{"formula": "Os2Sb2TeS", "sg": "#2", "case": "-3.6% uniaxial strain along [010], other dimensions held", "xc": "DFT (PBEsol)", "hole mass (harmonic mean over directions) [m_e]": 0.645, "energy relative to the unstrained cell [meV/atom]": 22.18, "uniaxial stress, positive in tension [GPa]": -9.999}